Crystal	Space group	lab value	Method	Result
BaPdAs	P-6m2	-	r2SCAN	D_calc 6.73 g/cm3; E_coh per atom 4.07 eV/atom; density of states at the Fermi level 0.48 per eV per atom
Zr4Ni3Rh	Amm2	-	r2SCAN	D_calc 7.88 g/cm3; energy relative to competing phases 9 meV per atom; E_coh per atom 5.82 eV/atom; density of states at the Fermi level 0.69 per eV per atom
LiMnF3	Pm-3m	-	r2SCAN	D_calc 4.21 g/cm3; energy relative to competing phases 341 meV per atom; E_coh per atom 4.15 eV/atom
α-RbN3	-	density 2.79 g/cm³ (tetragonal, 298 K)	r²SCAN+rVV10	D_calc 2.95 g/cm3; energy relative to competing phases -43 meV per atom; E_coh per atom 4.04 eV/atom
calcite (CaCO3)	-	density 2.711 g/cm³ (calcite, X-ray density), cohesive energy 2850 kJ/mol (standard enthalpy of atomization)	r²SCAN+rVV10	D_calc 2.75 g/cm3; energy relative to competing phases 10 meV per atom; E_coh per atom 6.17 eV/atom
AgAsP2S6	P-31c	-	r²SCAN+rVV10	D_calc 3.42 g/cm3; energy relative to competing phases 9 meV per atom; E_coh per atom 3.41 eV/atom
Ag5O(SO4)2	I4mm	-	r2SCAN	D_calc 5.47 g/cm3; energy relative to competing phases 80 meV per atom; E_coh per atom 3.67 eV/atom; density of states at the Fermi level 0.51 per eV per atom
Ag2NiO2	C2/m	-	r2SCAN	D_calc 8.53 g/cm3; energy relative to competing phases 34 meV per atom; E_coh per atom 3.82 eV/atom; density of states at the Fermi level 0.32 per eV per atom
ZrGeO4	I41/a	-	PBE	D_calc 5.86 g/cm3; energy relative to competing phases -8 meV per atom; E_coh per atom 6.25 eV/atom
La2FeScO6	R-3	-	r²SCAN+U	D_calc 6.18 g/cm3; energy relative to competing phases 31 meV per atom
TlAuUNTe	P4/nmm	-	r2SCAN	D_calc 11.02 g/cm3; energy relative to competing phases 16 meV per atom; E_coh per atom 4.53 eV/atom; density of states at the Fermi level 0.43 per eV per atom
GeTe2	P4_2/nmc	-	r²SCAN+rVV10	D_calc 5.64 g/cm3; E_coh per atom 3.01 eV/atom; density of states at the Fermi level 0.148 per eV per atom
LaPdZn4Si2	P4/mmm	-	r2SCAN	D_calc 6.54 g/cm3; E_coh per atom 3.37 eV/atom; density of states at the Fermi level 0.25 per eV per atom
Ba2EuSbO6	R-3	Ba2EuSbO6 (Fm-3m): density 6.996 g/cm³	r2SCAN	D_calc 6.95 g/cm3; energy relative to competing phases -113 meV per atom; E_coh per atom 5.33 eV/atom
Rb3Ni2AuF9	P4/mmm	-	r²SCAN+U	D_calc 5.43 g/cm3; energy relative to competing phases 61 meV per atom
K2AlTaS5	P-1	-	r²SCAN+rVV10	D_calc 3.18 g/cm3; E_coh per atom 4.57 eV/atom
Cr2GeO4F2	P4_2/mnm	-	PBE	D_calc 4.93 g/cm3; E_coh per atom 4.94 eV/atom
CrMoF6	P2_1/c	-	r2SCAN	D_calc 4.26 g/cm3; energy relative to competing phases 14 meV per atom; E_coh per atom 4.64 eV/atom
NaVO2	R-3m	-	r²SCAN+U	D_calc 4.21 g/cm3
Mn4FePd3	I4/mmm	-	r2SCAN	D_calc 8.64 g/cm3; energy relative to competing phases 99 meV per atom; E_coh per atom 4.04 eV/atom; density of states at the Fermi level 0.37 per eV per atom
RbSnSb	P6_3mc	-	r²SCAN+rVV10	D_calc 4.73 g/cm3; energy relative to competing phases -39 meV per atom; E_coh per atom 2.79 eV/atom
Eu2ZrNb2O10	C2/c	-	r2SCAN	D_calc 6.56 g/cm3; energy relative to competing phases 18 meV per atom; E_coh per atom 6.68 eV/atom
CaSc3ZrSi5	Ama2	-	PBE	D_calc 3.55 g/cm3; energy relative to competing phases 54 meV per atom; E_coh per atom 5.07 eV/atom; density of states at the Fermi level 0.53 per eV per atom
ZnNi4Mn7F24	P312	-	r²SCAN+U	D_calc 4.36 g/cm3; energy relative to competing phases 34 meV per atom
Li3BiHgS4	Cm	-	r²SCAN+rVV10	D_calc 5.00 g/cm3; energy relative to competing phases 42 meV per atom; E_coh per atom 3.17 eV/atom
Cs5(O2)2(OH)3·H2O	P1	-	r2SCAN	D_calc 3.81 g/cm3; energy relative to competing phases 27 meV per atom; E_coh per atom 3.29 eV/atom
CsMnVO4	R-3m	-	r²SCAN+U	D_calc 3.52 g/cm3
YRu3B2	P6/mmm	-	r2SCAN	D_calc 8.76 g/cm3; energy relative to competing phases 9 meV per atom; E_coh per atom 6.40 eV/atom; density of states at the Fermi level 0.60 per eV per atom
Sr3Cr2O8	R-3m	-	r2SCAN	D_calc 4.57 g/cm3; density of states at the Fermi level 0.20 per eV per atom
K2GeBr6	Fm-3m	-	r²SCAN+rVV10	D_calc 3.88 g/cm3; energy relative to competing phases 39 meV per atom; E_coh per atom 2.86 eV/atom
LiBa2Rh	Fm-3m	-	r²SCANh	D_calc 5.30 g/cm3
half-Heusler LiAuSb	-	-	PBE	D_calc 8.29 g/cm3; energy relative to competing phases -80 meV per atom; E_coh per atom 2.92 eV/atom; density of states at the Fermi level 0.40 per eV per atom